interstitial Cu in amorphous TiSi2O6, charge +1, Fermi level at mid-gap, mean over cells' lowest sites / PBEsol on r2SCAN geometries (remark: not checked against measurements; a learned potential made the glass) / solution energy referenced to bulk Cu: 0.49 eV / solution energy with a gas-phase Cu atom as reference: -3.59 eV